First-principles data

| compound | system | functional | remark | quadrupole coupling C_Q of ¹⁷O [MHz] |
|---|---|---|---|---|
| amorphous InGaZnO4 of low density (5.53 g/cm³) | O atom (bonded to 2 In and 1 Ga; 3.79 Å from the defect) at an O vacancy with one H 2.5 Å away (charge -1; as H on metal; the missing O was bonded to 4 In; the metals nearest to the vacant site are In at 1.9 Å, In at 2.0 Å, In at 2.5 Å, In at 2.7 Å and Ga at 3.6 Å) | HSE06 on r²SCAN geometries | such values missed their lab check; a learned potential made the glass; metals trap two of the electrons, and in HSE06 such forms are almost never as stable as charge +1; includes a lasting rearrangement of the glass | 6.94 |
| amorphous In-Ga-Zn-O (In:Ga:Zn = 3:2:1) | O atom (bonded to 3 In; to 4 In without the defect; 3.53 Å from the defect) at interstitial H (charge -1; as a hydroxyl; nearest metals In at 2.6 Å, Ga at 2.6 Å, In at 2.6 Å, In at 2.6 Å and Ga at 2.9 Å) | HSE06 on r²SCAN geometries | such values missed their lab check; a learned potential made the glass; it may ionize in a larger cell; metals trap two of the electrons, and in HSE06 such forms are almost never as stable as charge +1 | 2.37 |